r2SCAN meta-GGA run on VMn3C (space group P4/mmm), (001) surface finished: surface energy = 1.83 J/m²
r2SCAN meta-GGA run on Zr4PtSi4(100) surface (space group Amm2, #38) finished: surface energy = 1.85 J/m²
r2SCAN meta-GGA run on Heusler Co2TiSn (space group Fm-3m), (331) surface finished: surface energy = 2.25 J/m²
r2SCAN meta-GGA run on Fe13Si2(01-1) surface (space group P-1, #2) finished: surface energy = 2.49 J/m²
r2SCAN meta-GGA run on Co8NiGe(111) surface (space group Cmmm, #65) finished: surface energy = 2.32 J/m²
r2SCAN meta-GGA run on LiSbSe2 (space group Cm), (010) surface finished: surface energy = 0.18 J/m²
r2SCAN meta-GGA run on SrCaGe2O6 (space group Pmn21), (111) surface finished: surface energy = 1.05 J/m²
r²SCAN+rVV10 run on SbC2N2F5(001) surface (space group Cmcm, #63) finished: surface energy = 0.14 J/m²
r2SCAN meta-GGA run on Co3Ni4Pt(011) surface (space group Amm2, #38) finished: surface energy = 2.13 J/m²
r²SCAN+rVV10 run on Ca5P3(130) surface (space group C2/m, #12) finished: surface energy = 0.97 J/m²
r2SCAN meta-GGA run on Ti12Mn12C5 (space group F-43m), (110) surface finished: surface energy = 2.32 J/m²
r²SCAN+rVV10 run on rock-salt SnSe (space group Fm-3m), (110) surface finished: surface energy = 0.36 J/m²
r2SCAN meta-GGA run on Co6PdPt(10-10) surface (space group P-6m2, #187) finished: surface energy = 2.01 J/m²
DFT (PBEsol) run on Mg3MoN4(121) surface (space group P-1, #2) finished: surface energy = 1.03 J/m²
r2SCAN meta-GGA run on Sc3B4C(11-2) surface (space group C2/m, #12) finished: surface energy = 2.37 J/m²
r2SCAN meta-GGA run on MnCoRhSi (space group F-43m), (111) surface finished: surface energy = 2.43 J/m²
DFT (PBEsol) run on La2Ru3Ge(01-12) surface (space group R-3m, #166) finished: surface energy = 1.44 J/m²
r2SCAN meta-GGA run on MgZnScAlS5(0001) surface (space group P3m1, #156) finished: surface energy = 0.21 J/m²
r2SCAN meta-GGA run on Zr3O(21-30) surface (space group P6222, #180) finished: surface energy = 1.93 J/m²
r2SCAN meta-GGA run on Fe4CoSiB2(112) surface (space group I4/mcm, #140) finished: surface energy = 2.24 J/m²
r2SCAN meta-GGA run on LiLu(NO3)4(101) surface (space group I-4, #82) (remark: may be polar) finished: surface energy = 0.08 J/m²
r²SCAN+rVV10 run on B13O6S9(0001) surface (space group P3, #143) finished: surface energy = 0.14 J/m²
r²SCAN+rVV10 run on Sc4Zr5S9(20-23) surface (space group P-6m2, #187) finished: surface energy = 1.60 J/m²
r2SCAN meta-GGA run on Na7NbO6(100) surface (space group P213, #198) finished: surface energy = 0.57 J/m²
r²SCAN+rVV10 run on Cr2Se2S (space group C2/c), (001) surface finished: surface energy = 0.35 J/m²
r²SCAN+rVV10 run on Er6CoBr10(010) surface (space group P-1, #2) finished: surface energy = 0.21 J/m²
r2SCAN meta-GGA run on zinc-blende VN (space group F-43m), (110) surface finished: surface energy = 1.67 J/m²
r2SCAN meta-GGA run on B2S(105) surface (space group I41/amd, #141) finished: surface energy = 1.45 J/m²
r2SCAN meta-GGA run on Ba3NbO6(101) surface (space group P1, #1) (remark: perhaps lowered by a distortion) finished: surface energy = 0.54 J/m²
r2SCAN meta-GGA run on ZnGe(NH3)2(NH)S2(11-20) surface (space group R3, #146) (remark: perhaps lowered by a distortion) finished: surface energy = 0.19 J/m²
r2SCAN meta-GGA run on La2MgMn2P2N2 (space group I4/mmm), (105) surface finished: surface energy = 0.90 J/m²
r²SCAN+U run on SrGdMnFeO6(001) surface (space group P21, #4) finished: surface energy = 1.27 J/m²